Calculated properties

| crystal | space group | system | lab value | method | remark | result |
|---|---|---|---|---|---|---|
| AgAu2Bi | F-43m | - | - | PBE+D3(BJ) | - | electronic DOS in a window of about ±0.2 eV centered on the Fermi energy 0.393 states/eV per atom; Fermi-surface average of v_F 10.06 10⁵ m/s |
| ordered Zr0.25Ti0.75Si | Pmm2 | - | - | GGA-PBEsol | - | E_f -0.59 eV atom⁻¹ |
| NbWSi4 | Amm2 | (010) plane strained biaxially by +2.4%, remaining dimensions unchanged | - | r²SCAN | - | electronic DOS in a window of about ±0.2 eV centered on the Fermi energy 0.545 states/eV per atom; average in-plane normal stress (+ tensile, − compressive) 9.332 GPa |
| Hf4NbN5 | I4/mmm | (100) plane strained biaxially by +1.2% | - | GGA-PBE | doubtful | electronic DOS in a window of about ±0.2 eV centered on the Fermi energy 0.342 states/eV per atom |
| body-centered cubic Nb | - | (001) plane strained biaxially by +1% | unstrained Nb (Im-3m): band gap 0 eV (a metal, no gap) | optB88-vdW | - | calculated energy band gap 0.00 eV |
| Co2Ru3Si10 | I4/mmm | - | - | GGA-PBEsol | - | volume per atom 13.8 Å^3/atom |
| Al2PSb | P3m1 | - | - | MACE-MPA-0 (machine-learned potential) | without LO-TO splitting | highest Γ-point phonon frequency 394 cm^-1 |
| Ga2Al2GeO8 | C2/m | uniaxial strain ε = -1.2% along [001] | - | GGA-PBE | - | unit cell dimension a 12.22 angstrom; lattice parameter b 3.012 angstrom; c-axis length 9.268 angstrom; crystallographic density D_x 4.638 g/cm3; mean NN distance 1.823 angstrom; min. O–1NN distance 1.766 angstrom |